yttrium indium nitride Y<sub>3</sub>InN<sub>2</sub> (P6<sub>3</sub>/mmc) by r²SCAN → average Bader charge of Y 1.75 e, average Bader charge of In -1.23 e, average Bader charge of N -2.02 e
lanthanum copper oxide La<sub>3</sub>CuO<sub>6</sub> (Cmc2<sub>1</sub>) by r²SCAN → average Bader charge of La 2.14 e, average Bader charge of Cu 1.26 e, average Bader charge of O -1.28 e
intermetallic NaLi<sub>2</sub>GdBi<sub>2</sub> (P-3m1) by r²SCAN → average Bader charge of Na 0.79 e, average Bader charge of Li 0.86 e, average Bader charge of Gd 1.59 e, average Bader charge of Bi -2.05 e
LuOBr (P4/nmm) by r2SCAN+rVV10 → average Bader charge of Lu 2.16 e, average Bader charge of O -1.40 e, average Bader charge of Br -0.76 e
SrGaO(BO<sub>3</sub>) (Pccn) by r²SCAN → average Bader charge of Sr 1.67 e, average Bader charge of Ga 1.93 e, average Bader charge of B 2.41 e, average Bader charge of O -1.50 e
CPONCl<sub>2</sub> (P2<sub>1</sub>/c) by r2SCAN+rVV10 → average Bader charge of C 2.16 e, average Bader charge of P 1.85 e, average Bader charge of O -1.20 e, average Bader charge of N -1.73 e, average Bader charge of Cl -0.55 e
cerium copper germanide CeCuGe<sub>2</sub> (Cmcm) by r²SCAN → average Bader charge of Ce 1.50 e, average Bader charge of Cu -0.29 e, average Bader charge of Ge -0.60 e
zirconium vanadium oxide ZrV<sub>3</sub>O<sub>9</sub> (Cc) by r2SCAN+U → average Bader charge of Zr 2.76 e, average Bader charge of V 2.29 e, average Bader charge of O -1.07 e
lanthanum copper nitride La<sub>2</sub>CuN (Cmcm) by r²SCAN → average Bader charge of La 1.40 e, average Bader charge of Cu -0.96 e, average Bader charge of N -1.83 e
Ag5Br6 (C2/m) by r2SCAN+rVV10 → average Bader charge of Ag 0.56 e, average Bader charge of Br -0.47 e
intermetallic Mg<sub>2</sub>Hf<sub>3</sub>Pt<sub>3</sub> (P6<sub>3</sub>/mcm) by r²SCAN → average Bader charge of Mg 1.57 e, average Bader charge of Hf 1.56 e, average Bader charge of Pt -2.61 e
barium lanthanum cobalt oxide BaLa<sub>2</sub>Co<sub>3</sub>O<sub>9</sub> (P-3) by r2SCAN+U → average Bader charge of Ba 1.57 e, average Bader charge of La 2.18 e, average Bader charge of Co 1.58 e, average Bader charge of O -1.19 e